Calculations on scandium nitride in P6_3/mmc (+0.75% biaxial strain in the (0001) plane) with LDA (remark: doubtful: the gap is so narrow that the bands may be inverted) yield a hole mass (harmonic mean over directions) of 0.336 m_e.